With SevenNet-0 (machine-learned potential), we obtain for CoMn3Nb2 in R-3m a formation energy of -0.15 eV/atom. Calculations on FeLiI4 in P2/m (in the ferromagnetic phase) with MS1 yield a maximum spin magnetic moment on a single atom of 3.796 μB. With r2SCAN, we obtain for InCr2Hf in P4/mmm (remark: not the ground state) a G_VRH of 70.50 GPa, a Young's modulus (Voigt–Reuss–Hill average) of 174.0 GPa, an elastic stiffness constant C11 of 206.4 GPa, an elastic stiffness constant C12 of 54.11 GPa, an elastic stiffness constant C13 of 79.38 GPa and an elastic stiffness constant C33 of 147.1 GPa. Calculations on C10H4Br2N4S4 in P21/c (under an applied pressure of 1 GPa) with rVV10 (remark: without LO-TO splitting) yield a highest optical phonon frequency at Γ of 3157 cm^-1. Calculations on PtSn2S6 in P-3m1 with DD-RSH-CAM yield a calculated energy gap of 1.65 eV. With LDA, we obtain for Ga3AlP4 in Cm (remark: doubtful) an electron band mass of 0.27 m₀. With r2SCAN, we obtain for Pd4Zn3Al in I4/mmm a formation energy of -0.67 eV/atom. With HSE06, we obtain for In2Sc2P3F3 in C2 (-3% [010] uniaxial strain) an a of 11.81 Å, a lattice constant b of 5.742 Å, a length of lattice vector c of 6.996 Å, a ρ of 3.815 g/cm³, a ⟨dNN⟩ of 2.257 Å and a shortest P–neighbor distance in the first coordination shell of 2.437 Å. With HSE06, we obtain for PbRbGeO3F in P-6m2 a volume per atom of 20.5 A^3/atom. Calculations on Ni6ZnPb in P-6m2 with AM05 yield a mean density of states in a window of roughly ±0.2 eV centred on EF of 1.172 states/eV per atom, a near-EF spin polarization of -36.74 % and a maximum spin magnetic moment on a single atom of 0.179 μB. Calculations on NaKPH in P3m1 (+3% [11-20] uniaxial strain, lateral dimensions fixed) with AM05 yield an electron band mass of 0.26 m₀. With HSE06, we obtain for InIr4Ca2Ge3 in P-4m2 (-3.6% [001] uniaxial strain, lateral dimensions fixed) (remark: doubtful) a mean density of states in a window of roughly ±0.2 eV centred on EF of 0.325 states/eV per atom.